With evGW0@r²SCAN, we obtain for SrRbCl₂Br (space group P4/mbm) a theoretical energy gap of 7.6 eV.
Calculations on NiErC₂ (space group Amm2) with HSE06 yield a theoretical energy gap of 0.0 eV.
Calculations on MgSc4C2S (space group P-6m2) with OFR2 yield a DOS within ~0.4 eV of E_F of 0.485 states/eV per atom.
Calculations on Ca_Sr in ZnRh₂Sr₃ (space group R3̄c) (1 in 12) with r²SCAN yield a DOS within ~0.4 eV of E_F of 0.428 states/eV per atom.
With r²SCAN, we obtain for a (100) slab of NiPd₂F₈ (space group C2/m) (13.4 Å film) (remark: not the ground state) an average nearest-neighbour interatomic distance of 1.928 Å, a slab thickness between the outermost nuclei of 11.29 Å and a shortest interatomic distance of 1.730 Å.
With r²SCAN, we obtain for V_Ir⁰ in Ir₆Ti₂B (space group Fm3̄m) (36-atom cell) an average outward movement of the atoms coordinating the defect site of -0.541 Å and a maximum host-atom displacement of 0.541 Å.
With PBEsol, we obtain for a neutral O vacancy (site 2 of 4) in ZnTiNb2O8 (space group P2) (24-atom cell, from the pure elements) an E_f of 5.5 eV.
With r²SCAN, we obtain for the (010) surface of Tl5F3Br2 (space group C2/m) (8.6 Å film) an E_vac − E_CBM of 2.6 eV.
Calculations on a (101) slab of RuV₈ (space group I4/mmm) (11.2 Å film) with r²SCAN+SOC (remark: doubtful: it includes the strain energy of another functional's geometry) yield a surface energy σ of 3.0 J m⁻².
With vdW-DF3-opt2, we obtain for Al₆Pt₂WNb₃ (space group R3m) an E_f of -0.6 eV/atom.
Calculations on BiAg₂NaBr₆ (space group R3) with SOGGA11-X yield a theoretical widest gap in the density of states around E_F of 5.395 eV and a theoretical HOMO-LUMO gap of 5.395 eV.
With r²SCAN+SOC, we obtain for IrHfCa (space group P4/nmm) (remark: doubtful: it includes the strain energy of another functional's geometry) an E_f of -0.7 eV/atom.